Calculated properties

1. an isolated pair of neutral Kr and Ba atoms, lowest electronic state found, head-on collision, by centre-of-mass energy: scalar-relativistic CCSD(T) (remark: not checked against measurements) minimum approach distance at an energy of 1 eV 2.739 Å, minimum approach distance at an energy of 3 eV 2.390 Å, minimum approach distance at an energy of 10 eV 2.011 Å, minimum approach distance at an energy of 30 eV 1.661 Å, minimum approach distance at an energy of 100 eV 1.286 Å, minimum approach distance at an energy of 300 eV 0.968 Å